{"compound": "γ-InSe (R3m) with N on 6.25% of the Se sites (1.1×10²¹ cm⁻³)", "system": "bulk layered crystal, periodic array of neutral dopants, site beside 3 In (in its layer's upper half, along z), at the undoped r2SCAN+rVV10 lattice, site symmetry 3m, no spin-orbit coupling", "method": "r2SCAN on r2SCAN+rVV10 geometries", "remark": "not checked against measurements; another form is close in energy, and other methods may prefer it; its carriers are neither clearly free nor bound", "majority-spin energy shift due to doping of the lowest-lying state of the split conduction band bottom [eV]": -0.221, "spectral weight of the lowest-energy component of the split conduction band edge E_c for majority-spin electrons [%]": 84, "energy shift upon doping of the second-lowest majority-spin level of the split conduction band minimum [eV]": 0.609, "majority-spin weight of the second-lowest level split from the CBM [%]": 9}